Computed values

## MgZn2SSe2 (I-4m2), (100) surface, 9.9 Å film
HSE03 results
remark: doubtful: it includes the strain energy of another functional's geometry
surface energy: 0.4 J/m2

## (100)-oriented YPd5Al2 surface (I4/mmm), film 8.2 angstroms in thickness
hybrid DFT (HSE06) results
remark: doubtful: it includes the strain energy of another functional's geometry
surface energy: 1.6 J/m2

## (100)-oriented PtNi2Cu5 surface (I4/mmm), film 3.6 angstroms in thickness
DFT (PBEsol) results
surface energy: 2.1 J/m2

## ruthenium monoboride (RuB) (Immm), (100) surface, film 8.7 angstroms in thickness
hybrid DFT (HSE06) results
remark: doubtful: it includes the strain energy of another functional's geometry
surface energy: 2.8 J/m2

## (100)-oriented Mg2HgZn2Te5 surface (Imm2), film 6.7 angstroms in thickness
PET-MAD-S 1.6 (machine-learned potential) results
surface energy: 0.4 J/m2

## (100)-oriented MgCd2Hg2Te5 surface (Imm2), film 9.2 angstroms in thickness
DFT (r2SCAN) results
surface energy: 0.2 J/m2

## (110)-oriented Nb3Rh surface (Fm-3m), film 4.5 angstroms in thickness
DFT (PBEsol) results
surface energy: 2.4 J/m2

## (10-10)-oriented Al3As2Sb surface (P6_3mc), film 3.6 angstroms in thickness
WC results
remark: doubtful: it includes the strain energy of another functional's geometry
surface energy: 0.6 J/m2

## DyNiSi2 (Cmcm), (001) surface, 3.9 Å film
MACE-MPA-0 (machine-learned potential) results
remark: not the ground state
surface energy: 1.4 J/m2

## (11-20)-oriented Au2CuSn3 surface (P6_322), film 7.4 angstroms in thickness
r2SCAN+D3(BJ) results
surface energy: 1.0 J/m2

## (100)-oriented HfSn2GeO8 surface (Cmmm), film 9.9 angstroms in thickness
optB86b-vdW results
remark: doubtful: it includes the strain energy of another functional's geometry
surface energy: 1.3 J/m2

## (110)-oriented Ir3Se2Te4 surface (C2/m), film 15.4 angstroms in thickness
DFT (LDA) results
remark: doubtful: it includes the strain energy of another functional's geometry
surface energy: 1.5 J/m2

## (11-20)-oriented Y4N3 surface (R-3m), film 6.9 angstroms in thickness
DFT (r2SCAN) results
surface energy: 1.8 J/m2

## Co2CuAl2 (I4/mmm), (110) surface, 6.0 Å film
vdW-DF2 results
remark: doubtful: it includes the strain energy of another functional's geometry
surface energy: 1.2 J/m2

## (100)-oriented In2GaTe2Se surface (I4mm), film 6.3 angstroms in thickness
DFT (LDA) results
remark: doubtful: it includes the strain energy of another functional's geometry
surface energy: 0.5 J/m2

## (11-20)-oriented InSnSb surface (P3m1), film 8.6 angstroms in thickness
DFT (PBEsol) results
surface energy: 0.5 J/m2